With HSE, we obtain for Mg5In6Ga (Immm) a density of states within about 0.4 eV of the Fermi energy of 0.353 states/eV per atom. With GGA-PBEsol, we obtain for Ga2Nb2Ti (P4/mbm, #127) a formation enthalpy of -0.41 eV per atom. With HSE, we obtain for a (11-20)-oriented surface of Bi2O6Zn (P-31m, #162) (thickness t = 8.2 Å) an average nearest-neighbor distance of 2.008 Å, a vertical distance between the film's topmost and bottommost nuclei of 7.696 Å and a minimum interatomic distance of 1.897 Å. Calculations on a 2D form of Ta2Te3 (P21/m, #11) (1-layer) with rVV10 yield an electron work function of 4.49 eV.